| Formula | Case | Functional | Remark | O 1s core-level binding energy shift relative to the O average in the defect-free film [eV] |
|---|---|---|---|---|
| a-InGaZnO₄ cooled at a rate of 270 × 10¹² K/s | O atom (neighbours Zn at 1.99 Å (which has 3 O), Ga at 1.99 Å (5 O), Ga at 2.05 Å (5 O), In at 2.20 Å (6 O); 2.74 Å from the defect) at an O vacancy (charge 0; the missing O was bonded to 1 Ga and 2 Zn; nearest metals Ga at 1.5 Å, Zn at 1.7 Å, Zn at 1.9 Å, Ga at 2.7 Å and Ga at 2.7 Å) | r2SCAN ΔSCF | not checked against measurements; a learned potential made the glass; includes a lasting rearrangement of the glass | 0.48 |